Simulation summary

| crystal | symmetry | theory | average volume per atom [Å3/atom] |
|---|---|---|---|
| Rh2YB2 | Fddd, orthorhombic | r2SCAN meta-GGA | 14.3 |
| NbRbTeO6 | Imma, orthorhombic | r2SCAN meta-GGA | 15.2 |
| Mo6Ga2KN9 | P-6m2, hexagonal | r2SCAN meta-GGA | 10.5 |
| Nb16Sr6CsO32 | Pmm2, orthorhombic | r2SCAN meta-GGA | 14.4 |
| InPd | P6/mmm, hexagonal | r2SCAN meta-GGA | 20.3 |
| Zr6MgO12 | R-3, rhombohedral | r2SCAN meta-GGA | 11.7 |
| Al2Ga4AuAg2Li3O12 | Cmcm, orthorhombic | r2SCAN meta-GGA | 10.1 |
| Al2LaN3 | Cmc21, orthorhombic | r2SCAN meta-GGA | 13.2 |
| GaSe2 | P-1, triclinic | r²SCAN+D4 | 25.9 |
| CaNa2Cl4 | Pbam, orthorhombic | r2SCAN meta-GGA | 24.6 |
| AuIn11Si12Se36 | P1 | HSE06+D3 | 23.6 |
| VLi3Se4 | I-42m, tetragonal | r²SCAN+rVV10 | 23.4 |